According to revPBE, TiVGe₂Si₂(100) (C2) (8.3 Å thin film) (remark: doubtful: it includes the strain energy of another functional's geometry) has a surface energy per unit area of 1.41 J/m^2.
According to PET-OMat-S (machine-learned potential), 6H-ZnS(101̄0) (11.1 Å thin film) has a surface energy per unit area of 0.74 J/m^2.
At the DFT-PBEsol level, the (0001) surface of beta-Ge3N4 (P63/m) (6.2 Å film) (remark: doubtful: it includes the strain energy of another functional's geometry) shows a surface energy per unit area of 2.04 J/m^2.
At the PW91 level, the (110) surface of Pt2Mo-type VNi2 (Immm) (10.3 Å film) (remark: doubtful: it includes the strain energy of another functional's geometry) shows a surface energy per unit area of 2.21 J/m^2.
According to DFT (LDA), In₄NAs₃(112̄0) (R3m) (8.1 Å thin film) has a surface energy per unit area of 0.44 J/m^2.
According to DFT-PBE, La₃Pb₇(100) (Cmmm) (7.1 Å thin film) (remark: doubtful: it includes the strain energy of another functional's geometry) has a surface energy per unit area of 0.62 J/m^2.
At the MACE-MPA-0 (machine-learned potential) level, rock-salt TiC(001) (Fm3̄m) (10.8 Å thin film) shows a surface energy per unit area of 2.15 J/m^2. In experiments on TiC (Fm-3m), the mean surface energy is 1.19 J/m² (polycrystal).
At the MACE-MPA-0 (machine-learned potential) level, the (110) surface of ZrTi3VN5 (I4mm) (4.3 Å film) shows a surface energy per unit area of 1.33 J/m^2.
According to DFT-PBEsol, the (001) surface of Pd2Ga (Pnma) (15.6 Å film) has a surface energy per unit area of 1.70 J/m^2.
According to PET-OMat-S (machine-learned potential), the (11-20) surface of 9R Li (R-3m) (7.7 Å film) has a surface energy per unit area of 0.47 J/m^2.
At the DFT-PBEsol level, the (100) surface of ZrMoTe8 (P422) (12.9 Å film) shows a surface energy per unit area of 0.24 J/m^2.
According to PET-OMat-S (machine-learned potential), LaTi₂TaO₈(100) (I4̄m2) (7.1 Å thin film) has a surface energy per unit area of 0.17 J/m^2.
According to PBE+D3(BJ), the (110) surface of CdSnS2 (P4/mmm) (11.1 Å film) has a surface energy per unit area of 0.44 J/m^2.
According to PET-MAD-S 1.6 (machine-learned potential), the (10-10) surface of wurtzite AlN (P63mc) (8.1 Å film) has a surface energy per unit area of 2.35 J/m^2.
At the PET-OMAD-S (machine-learned potential) level, MgSn₂O₃(010) (P2₁/m) (8.0 Å thin film) shows a surface energy per unit area of 0.59 J/m^2.
At the DFT-r2SCAN level, the (010) surface of Bi4S3Te3 (Cm) (4.2 Å film) (remark: doubtful: it includes the strain energy of another functional's geometry) shows a surface energy per unit area of 0.22 J/m^2.